First-principles data

Formula & Symmetry & Method & Splitting between the top valence band and the next same-spin band [eV] \\
\hline
CaZnFe(AsO$_4$)$_2$(O$_2$) & P$\bar{1}$ & r²SCAN+U & 0.19 \\
Ca$_6$N$_3$Se & P2$_1$/m & r2SCAN & 1.01 \\